Calculated properties

SiO on the (111) surface of molybdenum was studied in rev-vdW-DF2, where its shortest bond from adsorbate O to surface Mo equals 1.96 Å, its shortest bond from adsorbate Si to surface Mo equals 2.56 Å and its O-Si bond length within the adsorbate equals 1.70 Å.